Hf(NH2)F3(ads) → Hf(NH)F3(ads) + H(ads) on HfN(100) with mixed Hf/N termination
functional: RPBE//rev-vdW-DF2
remark: the barrier may be too low, as DFT didn't follow the whole path
activation barrier from the adsorbed reactant: 0.80 eV

the reaction CHCHO* → C2H2* + O* on Rh(100)
functional: RPBE//rev-vdW-DF2
activation barrier from the adsorbed reactant: 1.15 eV

reaction Co(tmeda)Cl2* → Co(CH3N(CH2)CH2CH2N(CH3)CH3)Cl2* + H* on Si-terminated CoSi2(111) precovered with 8.1 H per nm², 1.49 nm² cell, tmeda: tetramethylethylenediamine
functional: r²SCAN+rVV10//rev-vdW-DF2
remark: the same calculation in rev-vdW-DF2 missed its lab check on clean surfaces' barriers; an adsorbed state may be short-lived; it may split as it lands; the layer has a lower arrangement that the search missed; the barrier may be far too high, as the path may not begin at the reactant's lowest pose
activation barrier from the adsorbed reactant: 3.07 eV

dissociation step *SiH(CH3)3 → *SiH(CH3)2 + *CH3 on Cl/Mo(110) with 8.0 Cl atoms per nm² already on the surface, slab cell with a surface area of 1.12 nm²
functional: r²SCAN+rVV10//rev-vdW-DF2
remark: the same calculation in rev-vdW-DF2 missed its lab check on clean surfaces' barriers; the barrier may be too high, as the path starts above the reactants' lowest state; the layer rearranges into a higher form than its reference, and a lower one may exist
activation barrier from the adsorbed reactant: 2.37 eV
energy of the transition state relative to the gas-phase reactant: 1.98 eV
energy of the transition state less that on the clean surface, both relative to the gas: 1.91 eV

the reaction Co(PF3)3* → Co(PF3)2* + PF3* on Co(0001)
functional: optB88-vdW//rev-vdW-DF2
remark: the same calculation in rev-vdW-DF2 missed its lab check; a bond is so stretched that an adsorbate may be little more than its pieces; a ligand is bound by another atom than usual
activation barrier from the adsorbed reactant: 0.38 eV

reaction Al(C2H5)(EtCp)* → Al(EtCp)* + C2H5* on Al/Ru-terminated RuAl(110)
functional: r²SCAN+rVV10//rev-vdW-DF2
remark: the same calculation in rev-vdW-DF2 missed its lab check; an adsorbate's ring lies on the surface, and has nearly left its metal; the slab's lower magnetic state isn't used
activation barrier from the adsorbed reactant: 0.57 eV

COOH* → CO2* + H* step on ZrSi2(021) with Si termination and axes c < a < b
functional: RPBE//rev-vdW-DF2
activation barrier from the adsorbed reactant: 0.91 eV

cleavage of SiHCl3* into SiCl3* + H* on a tetragonal WSi2(112) slab terminated by Si and pre-covered by 4.0 N(CH3)2 per nm², slab cell with a surface area of 1.24 nm²
functional: r²SCAN+rVV10//rev-vdW-DF2
remark: the same calculation in rev-vdW-DF2 missed its lab check on clean surfaces' barriers; the barrier may be too low, as DFT didn't follow the whole path
activation barrier from the adsorbed reactant: 1.03 eV
energy of the transition state relative to the gas-phase reactant: 0.64 eV